| compound | space group | method | D(E<sub>F</sub>) [per eV per atom] |
|---|---|---|---|
| Zn<sub>2</sub>Ga | No. 63 | r²SCAN | 0.27 |
| Hf<sub>3</sub>FeZn<sub>2</sub> | No. 65 | r²SCAN | 0.53 |
| SrPdCu<sub>2</sub>Ga | No. 44 | r²SCAN | 0.51 |
| Y<sub>2</sub>Nb<sub>2</sub>C<sub>3</sub> | No. 12 | r²SCAN | 0.42 |
| ScMgInSn | No. 47 | r²SCAN | 0.45 |
| Ti<sub>3</sub>MoPd<sub>2</sub> | No. 65 | r²SCAN | 0.89 |
| Sr3Pt3Al2 | Pnma | r²SCAN | 0.30 |
| Sr2YMn3O8 | P4/mmm | r2SCAN+U | 0.10 |